crystal; symmetry; theory; remark; top optical phonon [cm⁻¹]
Li2MgHfNb2W3O18; P3, no. 143; r²SCAN; without LO-TO splitting; 979
K2NaSbSeS3; P21, no. 4; r2SCAN+rVV10; without LO-TO splitting; 377
BaZr2Ti4O13; C2/m, no. 12; r2SCANh; without LO-TO splitting; 979
PbTi3O7; P21/m, no. 11; HSE; without LO-TO splitting; 845